First-principles data

compound, system, theory, remark, net Ru loading per cycle at T = 400 °C [atoms/nm²]
"Ru growth on Ru(0001) by thermal ALD with successive exposures to dicarbonyl(cyclopentadienyl)methylruthenium, NH3 and H2", "doses: 10 Pa for 2 s then 100 Pa for 10 s then 100 Pa for 10 s, with 5 s purges", a mean-field microkinetic model on RPBE//rev-vdW-DF2 (worse than guessing on published processes), "this model missed its lab check; the model has no sink for the precursor's carbon, so any that stays limits growth; no growth of Ru, with solid C favoured; that may be false, as this functional puts deposition too far uphill", 0.15